Crystal; Space group; System; Functional; Remark; Result
zinc-blende SiGe; -; Co_Si, an ordered alloy, charge 0, spin 1/2, about C3v symmetry, nucleus: Ge with 3 Si at 2.39 to 2.41 Å and 1 Co at 2.40 Å, 2.4 Å from the atom with the most spin, mean of 3 alike; PBEsol on HSE06 geometries; "another electronic state than HSE06's; may be spin-contaminated; the isotropic part lacks core polarization"; "isotropic hyperfine coupling A_iso of the ⁷³Ge nucleus 3.81 MHz; ⁷³Ge dipolar hyperfine constant T (A∥ = a_iso + 2T) 1.08 MHz"
anatase TiO2(001) surface hydroxylated with 4.7 singly coordinated (terminal) OH per nm²; -; reaction O-H* + Ti(C5Me5)(OMe)3 → O-Ti(OMe)3* + C5Me5H (first ligand exchange), 1.28 nm² surface cell; rev-vdW-DF2//r2SCAN+rVV10; not checked against measurements; "ΔE_ads before reaction (negative if bound) -1.21 eV; energy change on going from the separated reactants to the separated products -0.57 eV; energy of the separated products relative to the separated reactants, at the best site found -1.12 eV; reaction energy to the adsorbed product state, referenced to the separated reactants, before desorption -0.38 eV; energy needed to release the adsorbed product into the gas phase -0.19 eV"
ruthenium monosilicide (RuSi); Pm-3m; equitriaxial tensile stress state; PBEsol; past the first instability in r2SCAN; "σ_hyd (tensile, mean linear strain 6%) 32.0 GPa; σ_hyd (tensile, mean linear strain 8%) 36.9 GPa; σ_hyd (tensile, mean linear strain 10%) 39.9 GPa; σ_hyd (tensile, mean linear strain 12%) 41.5 GPa; σ_hyd (tensile, mean linear strain 14%) 42.1 GPa; σ_hyd (tensile, mean linear strain 16%) 41.9 GPa"
amorphous Ga-Zn oxide (Ga:Zn = 1:2); -; "O atom (bonded to 2 Ga and 1 Zn; 2.97 Å from the defect) at interstitial H (charge -1; as a hydroxyl; nearest metals Zn at 2.5 Å, Ga at 2.5 Å, Zn at 2.6 Å, Ga at 2.7 Å and Zn at 2.8 Å)"; r2SCAN; "such values missed their lab check; a learned potential made the glass; it may ionize in a larger cell; metals trap two of the electrons, and in HSE06 such forms are almost never as stable as charge +1"; "C_Q(¹⁷O) 5.80 MHz; quadrupole asymmetry parameter η 0.48"
Ge(111), with one H on each top Ge atom; -; etch step (*Ge)SiBr3 → *GeBr + SiBr2(g) (SiBr2 leaving), 1.25 nm² cell; RPBE//r2SCAN+rVV10; r2SCAN+rVV10 missed its lab check on desorption; "reaction energy ΔE with the products at infinite separation 1.00 eV; energy required to desorb the volatile reaction product -0.08 eV"
amorphous InGaZnO_x (In/Ga/Zn molar ratio 4/1/1); -; "In atom (bonded to 5 O; 3.81 Å from the defect) at interstitial H (charge -1; as a hydroxyl; nearest metals In at 2.6 Å, In at 2.6 Å, In at 2.7 Å, Ga at 3.1 Å and In at 3.1 Å)"; HSE06 on r2SCAN geometries; "such values missed their lab check, which had only other elements; a learned potential made the glass; metals trap two of the electrons, and in HSE06 such forms are almost never as stable as charge +1; includes a lasting rearrangement of the glass"; ¹¹⁵In quadrupolar coupling constant C_Q 305 MHz
Ruddlesden-Popper Sr5Ti4O13 with 1 La for Sr and 1 Al for Ti in 2 formula units; -; lowest arrangement found, stress-free, space group P1, the ideal Ruddlesden-Popper cell's axes a ≤ b, single domain at 0 K and fixed strain; PBEsol; "the same calculation in r2SCAN+rVV10 missed its lab check; functionals disagree on whether it's polar; seems to include a switch that may be irreversible; the cell is polar, so this may be a frozen ferroelectric's response"; "secant permittivity along b between ±1 MV/cm 135; induced polarization along b at 1 MV/cm (stiffer sense) 9.49 μC/cm2; volumetric capacitive energy density at 1 MV cm⁻¹ along b, for the field sign giving the smaller induced polarization 4.02 J/cm³; induced polarization ΔP at E = 1 MV/cm in the more polarizable sense of b 14.31 μC/cm2; energy stored per unit volume in a 1 MV/cm field along the softer of the ±b directions 4.07 J/cm³"
amorphous InGaZnO_x (In/Ga/Zn molar ratio 3/2/1); -; "O atom (bonded to 3 In and 1 Zn; 3.71 Å from the defect) at an O vacancy (charge +2; the missing O was bonded to 2 In, 1 Ga and 1 Zn; nearest metals In at 2.3 Å, In at 2.3 Å, Ga at 2.3 Å, Zn at 2.4 Å and Ga at 3.6 Å)"; r2SCAN; "such values missed their lab check; a learned potential made the glass; includes a lasting rearrangement of the glass"; "C_Q(¹⁷O) 4.20 MHz; quadrupole asymmetry parameter η 0.27"
Ti2CN; I4_1/amd; vacancy-mediated migration of Ir, atomically ordered alloy, impurity substituting for titanium and paired with a vacant titanium site; optB86b-vdW on r2SCAN geometries; "the same calculation in r2SCAN missed its lab check; diffusion in real samples may be far faster"; diffusion activation energy at the equilibrium vacancy concentration, bulk Ti reference 9.58 eV
the reaction CH2NH* → CH2N* + H* on Al-terminated Ni2Al3(10-11); -; -; rev-vdW-DF2; the surface itself rearranges; "length of the breaking N-H bond in the transition state 1.47 angstrom; ν‡ (magnitude of the imaginary frequency, fixed slab) 1344 cm-1; net Bader charge of the adsorbate at the transition state -2.23 e; E_ZPE(TS) − E_ZPE(IS) -0.20 eV"
indium zinc oxide (amorphous, 2 In per 1 Zn); -; "O atom (bonded to 2 In and 1 Zn; 3.17 Å from the defect) at interstitial H (charge -1; as H on metal; nearest metals Zn at 1.7 Å, In at 2.1 Å, In at 3.0 Å, Zn at 3.3 Å and In at 3.9 Å)"; r2SCAN; "such values missed their lab check; a learned potential made the glass; usually not the lowest form at this charge"; "C_Q(¹⁷O) 5.45 MHz; quadrupole asymmetry parameter η 0.23"
alpha-quartz SiO2; P3221; Hf on Si's site next to Mg on Si's site, charge -1, spin 1/2, about C1 symmetry, nucleus: Si with 4 O at 1.58 to 1.62 Å, 4.99 Å from the atom with the most spin; HSE06; "HSE06, which gave the structure, may spread the hole too far; the isotropic part lacks core polarization"; "²⁹Si isotropic hyperfine coupling constant -0.64 MHz; ²⁹Si anisotropic hyperfine parameter b (with A∥ = a + 2b) -0.23 MHz"